With r2SCAN+rVV10, we obtain for a surface Ir atom (bonded to H and 9 Ir; 0.1 Å above the adsorbate-free surface's top heavy atom) beside the adsorbed product of the step NH3 → NH2* + H* (NH3 dissociates at a bond to H) on pristine Ir(111) (surface coverage 0.98 nm⁻²) (remark: the product may have lower forms) a d_Ir-H of 1.59 Å, a lower end of the Ir–Ir bond-length range of 2.71 Å and a longest Ir–Ir bond of 2.74 Å.